DFT results

Crystal	Space group	Case	Functional	Result
ZrS₂	P6₃mc, No. 186	-	HSE06+D3(BJ)	calculated smallest direct gap 2.430 eV
TlAuI₂	C2/m, No. 12	-0.5% uniaxial strain along [001]	DD-r2SCANH	calculated smallest direct gap 3.564 eV
Bi12SnO20	I23	-1.2% uniaxial strain along [111]	PBEsol	calculated smallest direct gap 2.655 eV
ordered Rb₃Au₂Br₀.₅Cl₀.₅	I4/mmm, No. 139	on the lattice of Cs6Au4BrCl	GW (G0W0@r2SCAN)	calculated smallest direct gap 2.754 eV
MgGeS3	R-3	-	HISS	calculated smallest direct gap 2.421 eV
FeC₄O₄	Ibam, No. 72	-	rMGGAC	calculated smallest direct gap 2.488 eV
Na2Ga2OSe3	C2	-	TASK	calculated smallest direct gap 3.693 eV
Be2CuScTe4	I-42m	-	DD-r2SCANH	calculated smallest direct gap 2.395 eV
ordered Ge₀.₇₅Si₀.₂₅	P3m1, No. 156	+2% biaxial strain in the (0001) plane, other dimensions held	GFN1-xTB (tight binding)	calculated smallest direct gap 0.188 eV
Ba₂Nb₂O₇	C2/m, No. 12	at 4 GPa	r2SCANh	calculated smallest direct gap 5.231 eV
SbNTe	P21/c	-	HSE06+D3(BJ)	calculated smallest direct gap 1.217 eV; hole mass (harmonic mean over directions) 0.255 m_e; shear modulus (Hill average) 5.46 GPa; Young's modulus (Hill average) 13.59 GPa; Poisson's ratio (Hill average) 0.244
chalcopyrite BeSiN₂	I4̄2d, No. 122	-1.5% biaxial strain in the (100) plane	r²SCAN	calculated smallest direct gap 4.079 eV